DFT results

4-layer GaSe with AbbA BccB CbbC AccA stacking, sites lettered from the bottom, anions in capitals by r2SCAN+rVV10 (remark: not checked against measurements) → interlayer binding energy E<sub>b</sub> per interface 15.02 meV Å⁻², electrostatic potential jump from the vacuum below to the vacuum above 0.0 mV, out-of-plane 2D polarisation (positive upwards) 0.000 pC/m
α-aluminium oxide, Mg–Ga complex (MgAl–GaAl), charge +1, spin 1, about C1 symmetry, nucleus: O with 3 Al at 1.88 to 2.06 Å and 1 Mg at 2.34 Å, with the most spin by r2SCAN on HSE06 geometries (remark: in a test radical the isotropic part was over 25% off the all-electron value) → ¹⁷O Fermi contact term -39.5 MHz, ¹⁷O anisotropic hfi parameter (A∥ − a)/2 -47.5 MHz
Cu(iPr-amd) adsorbed on Al-terminated θ-CuAl2(001) precovered with 5.5 C2H5 per nm², 1.83 nm² cell, iPr-amd: N,N'-diisopropylacetamidinate by r2SCAN+rVV10//rev-vdW-DF2 (remark: the same calculation in rev-vdW-DF2 missed its lab check on clean surfaces; the surface itself rearranges; the layer rearranges into a higher form than its reference, and a lower one may exist; an adsorbed state may be short-lived) → adsorption energy, with more negative values meaning stronger binding -2.90 eV, adsorption energy penalty vs. the clean surface (positive = weaker binding) 1.78 eV
NbCl<sub>5</sub> adsorbate on the silicon-terminated (10-12) face of NbSi<sub>2</sub> already covered by 13.7 additional silicon atoms per square nanometer, 1.53 nm² cell by r2SCAN+rVV10//rev-vdW-DF2 (remark: the same calculation in rev-vdW-DF2 missed its lab check on clean surfaces; a ligand has nearly left the adsorbed molecule; the layer has a lower arrangement that the search missed) → adsorption energy, with more negative values meaning stronger binding -1.70 eV
the transition state of the gas-phase protolysis Ti(CH3)Cl3 + HI → TiCl3I + CH4, singlet path by ωB97X-D3(BJ) → interatomic distance R(Ti-C) of the cleaving bond 2.14 Å, Mayer bond order of the scissile titanium–carbon bond 0.95, interatomic distance R(H-I) of the cleaving bond 1.72 Å, Mayer bond order of the scissile hydrogen–iodine bond 0.66, Ti-I distance (forming bond) 3.03 Å, Mayer bond order between the bond-forming Ti and I atoms 0.46
NHN* → NH* + N* on Ir(100) by RPBE//rev-vdW-DF2 → intrinsic activation energy of the surface step, from the adsorbed reactant 0.50 eV
a shorted capacitor of polar (Pca21) Hf0.5Zr0.5O2 (001) between W(110) electrodes, 8 cation planes thick, ordered alloy, bcc W strained to fit the film, abrupt single-domain model, polarization counted from cubic fluorite, with 1/2 O added for each outermost cation at its top interface, at the bottom electrode by RPBE on r2SCAN+rVV10 geometries (remark: the same calculation in r2SCAN+rVV10 missed its lab check; includes any change in the interface's bonding) → electron barrier change ΔΦ<sub>n</sub> upon polarization switching (away from the electrode minus toward it) -0.48 eV
pristine NiAl(110), ordered monolayer of the phosphonic acid C4H11O3P (R-PO(OH)2 → RPO3* + H2, R = butyl), 3.46 molecules per nm², 2 per cell by r2SCAN+rVV10 on rev-vdW-DF2 geometries (remark: not checked against measurements) → substrate workfunction (WF) before SAM deposition 4.88 eV
amorphous In-Zn oxide (In:Zn = 1:2), In atom (bonded to 6 O; 2.81 Å from the defect) at interstitial H (charge -1; as H on metal; nearest metals Zn at 1.7 Å, Zn at 2.0 Å, In at 2.0 Å, In at 2.8 Å and Zn at 3.3 Å) by DFT (r2SCAN) (remark: not checked against measurements; a learned potential made the glass; it may ionize in a larger cell; usually not the lowest form at this charge; without the cell's charged background, about 0.2 eV higher per unit of positive charge; with the core hole its sign may differ) → initial-state ΔBE(In 1s) vs. the In mean in the defect-free film -0.19 eV, initial-state indium 1s core-electron binding energy minus that of the same atom without the defect -0.06 eV
4H-carborundum, F–B complex (F<sub>i</sub>–B<sub>C</sub>), 4H polytype, charge -1, spin 1/2, on the quasi-cubic site of C, about Cs symmetry, nucleus: F with 3 Si at 1.88 to 1.93 Å and 1 B at 2.14 Å, part of the defect, 2.14 Å from the atom with the most spin by hybrid DFT (HSE06) (remark: this charge is never the stable one) → net spin within the atom's Voronoi cell 0.106 electrons, site-projected net spin of s character (PAW sphere) 0.004 electrons, p-orbital spin population in the atom's PAW sphere 0.092 electrons
amorphous In-Ga-Zn oxide (In:Ga:Zn = 2:1:2), O atom (bonded to 1 In, 1 Ga and 1 Zn; 3.68 Å from the defect) at interstitial H (charge +1; as a hydroxyl; nearest metals Zn at 2.5 Å, In at 2.7 Å, Zn at 2.7 Å, In at 2.8 Å and In at 3.5 Å) by HSE06 on r2SCAN geometries (remark: such values missed their lab check; a learned potential made the glass; includes a lasting rearrangement of the glass) → ¹⁷O QCC (C_Q) 4.81 MHz
gas-phase dissociative ionization e⁻ + Zr(OMe)4(NCMe) → Zr(OMe)3(NCMe) + OCH3⁺ (rearranged) + 2 e⁻, NCMe: acetonitrile by ωB97M-V//ωB97X-D3(BJ) (remark: not checked against measurements) → thermochemical reaction threshold ΔE(0 K) 11.34 eV
β-Si<sub>3</sub>N<sub>4</sub>(0001) passivated by 6.0 NH<sub>2</sub> and 6.0 NH per nm², etch step (*N)2(*NH)SiF + HF(g) + HF(g) → (*N)2SiF2···*NH2 + HF(g) (HF adding across the Si-N back bond (to *NH), with a second HF as the proton's relay), 1.50 nm² cell by rev-vdW-DF2//r2SCAN+rVV10 (remark: not checked against measurements) → reaction energy ΔE = E(separated products) − E(separated reactants) 0.16 eV, ΔE from separated reactants to adsorbed products, prior to desorption -0.54 eV, desorption energy of the product molecule 0.70 eV
normal-density amorphous SiO<sub>2</sub> generated by bond switching, one HCl molecule, at one cell's bottleneck, in a ring of 9 Si and 9 O atoms, centred 1.92 Å from the nearest atom of the undisturbed glass, closest contact H to O 2.20 Å by PBE0-D3(BJ) on r2SCAN+rVV10 geometries (remark: not checked against measurements; the glass is a bond-switching model) → permeation energy barrier ΔE<sub>perm</sub> (top of the easiest pathway through the glass, with the free gas as zero) 1.37 eV, E<sub>a</sub> for diffusion (highest transition state on the easiest route through the glass vs. the most stable site) 1.80 eV
magnesium cluster containing 4 atoms, supported on cobalt(0001), lowest form found, unreacted with the surface by RPBE (remark: the same calculation in r2SCAN+rVV10 missed its lab check; a larger cell may hold a lower, longer shape; the program warned about an electronic state) → detachment energy of one atom to an isolated adatom 0.04 eV
P3̅m1 HfS<sub>2</sub> with Cl at 6.2×10²⁰ cm⁻³ on 2.08% of S sites, bulk layered crystal, periodic array of neutral dopants, at the undoped r2SCAN+rVV10 lattice, no spin-orbit coupling by LAK on r2SCAN+rVV10 geometries (remark: not checked against measurements) → Fermi energy measured from the bottom of the conduction band for rigid filling of the undoped host bands with as many electrons 0.108 eV, Fermi-level density of states N(E<sub>F</sub>) for the same number of electrons in rigid host bands 1e+22 per eV per cm³